{"formula": "trigonal AgRuF6", "sg": "P-31c", "xc": "SevenNet-0 (machine-learned potential)", "remark": "without LO-TO splitting", "highest zone-center phonon [cm-1]": 569}
{"formula": "hexagonal GaNiMn", "sg": "P6_3/mmc", "xc": "r2SCAN meta-GGA", "remark": "doubtful", "volume [Å³/atom]": 13}
{"formula": "trigonal Cu2YbLiP2", "sg": "P-3m1", "xc": "PET-OMat-S (machine-learned potential)", "volume [Å³/atom]": 15}
{"formula": "Li2UO4", "sg": "Cmmm", "xc": "revPBE0", "remark": "doubtful: it relaxed to a cell whose proportions differ from the given one's by over 8%", "calculated smallest direct gap [eV]": 4.868, "shear modulus (Hill average) [GPa]": 22.83, "Young's modulus (Hill average) [GPa]": 58.50, "Poisson's ratio (Hill average)": 0.281, "longitudinal speed of sound in a polycrystal [km/s]": 3.678, "transverse speed of sound in a polycrystal [km/s]": 2.029}
{"formula": "rhombohedral GeSi8C", "sg": "R3m", "case": "at the lattice parameters of SnSi8C", "xc": "r2SCAN meta-GGA", "bulk modulus [GPa]": 80}
{"formula": "tetragonal ZrSiC2", "sg": "P-4m2", "xc": "vdW-DF2", "lowest optical phonon at the zone centre (negative if imaginary) [cm⁻¹]": 232.4}
{"formula": "trigonal GaInP2", "sg": "P3m1", "case": "biaxial ε_∥ = +3%, (0001) plane", "xc": "r2SCAN meta-GGA", "volume [Å³/atom]": 24}
{"formula": "monoclinic Ta3BaO8", "sg": "C2/m", "case": "at the lattice parameters of BaV3O8", "xc": "BEEF-vdW", "density of states within about 0.4 eV of the Fermi level [states/eV per atom]": 0.324}
{"formula": "cubic GaFePdHf", "sg": "F-43m", "xc": "MACE-MPA-0 (machine-learned potential)", "remark": "not the ground state", "volume [Å³/atom]": 15}
{"formula": "cubic SnAu3", "sg": "Fm-3m", "xc": "OFR2", "formation energy [eV/atom]": 0.0}
{"formula": "InBPSb", "sg": "P3m1", "case": "-2.4% uniaxial strain along [1-100]", "xc": "r2SCAN meta-GGA", "lattice constant a [Å]": 3.839, "lattice constant c [Å]": 6.643, "density [g/cm³]": 5.368, "mean distance to the nearest neighbour [Å]": 2.194, "shortest distance from Sb to its first shell of neighbours [Å]": 2.339, "longest distance from Sb to its first shell of neighbours [Å]": 2.374}
{"formula": "orthorhombic InCo6Fe5", "sg": "Immm", "case": "biaxial ε_∥ = -1.6%, (001) plane", "xc": "r2SCAN meta-GGA", "volume [Å³/atom]": 12}